Within r2SCAN+U, monoclinic TaNiNdCaO6 in Pc (remark: 4f moments left out) is found to have a net magnetic moment of 0.00 μB per atom.

Within r2SCAN+rVV10, trigonal K5RbSi12O27 in P321 is found to have a net magnetic moment of 0.00 μB per atom.

Within r2SCAN+rVV10, Tl2InSe3 in Ibam is found to have a net magnetic moment of 0.00 μB per atom.

Ca3Re5O20 in I-4 was studied in DFT-r2SCAN (remark: the magnetic order is undecided), where its net magnetic moment equals 0.04 μB per atom.

Within r2SCAN+rVV10, cubic Ga5Cu3As2Te6 in I-43m is found to have a net magnetic moment of 0.00 μB per atom.

Within DFT-HSE06, cubic CdCa3O4 in Pm-3m is found to have a net magnetic moment of 0.00 μB per atom.

Ti3Pd5In in P4/nmm was studied in DFT-r2SCAN, where its net magnetic moment equals 0.00 μB per atom.

Li5Ca4MgSiPN8 in Pm was studied in PBE0, where its net magnetic moment equals 0.00 μB per atom.

orthorhombic Ni5Co4Fe in Cmmm was studied in DFT-r2SCAN, where its net magnetic moment equals 1.41 μB per atom.

rhombohedral TlAsO3 in R-3 was studied in vdW-DF3-opt2, where its net magnetic moment equals 0.00 μB per atom.

Within DFT-r2SCAN, YAg7Al6O14 in R-3 is found to have a net magnetic moment of 0.00 μB per atom.

Within DFT-r2SCAN, CaLu2O4 in Fd-3m is found to have a net magnetic moment of 0.00 μB per atom.

CrMoO6 in P21/m was studied in r2SCAN+U+rVV10, where its net magnetic moment equals 0.00 μB per atom.

Mn2IrB5 in P-3m1 was studied in DFT-r2SCAN, where its net magnetic moment equals 0.00 μB per atom.

Within r2SCAN+rVV10, monoclinic Sn2RbCsI6 in P2_1/m is found to have a net magnetic moment of 0.00 μB per atom.

orthorhombic Lu2SCl4 in Pnna was studied in DFT-r2SCAN, where its net magnetic moment equals 0.00 μB per atom.